Simulation summary

r2SCAN gives orthorhombic HgLaRh (Cmcm) a formation energy of -0.69 eV per atom.